First-principles data

- bare, unpassivated (110) RuAl, surface Ru atom (bonded to H, 6 Al and 4 Ru, and to C and B of the adsorbate; 0.1 Å above the adsorbate-free surface's top heavy atom; one of 2 alike) beside intact adsorbed BMe3, adsorption density 1.00 nm⁻²: r²SCAN+rVV10 d_Ru-H 1.85 Å, smallest bonded Ru–Al distance 2.58 Å, longest Ru–Al bond length 2.66 Å, d$_{min}$(Ru–Ru) 2.94 Å, max. Ru-Ru bond distance 3.07 Å, length of the Ru-C bond to the adsorbed species 2.40 Å
- clean (0001) surface of ruthenium, surface Ru atom (bonded to H and 9 Ru; level with the adsorbate-free surface's top heavy atom; one of 2 alike) beside reacted MeCHO (split into C2H3O (on Ru) and H (on Ru)), adsorption density 0.99 nm⁻²: r²SCAN+rVV10 (remark: other products may be lower) d_Ru-H 1.94 Å, d$_{min}$(Ru–Ru) 2.56 Å, max. Ru-Ru bond distance 2.77 Å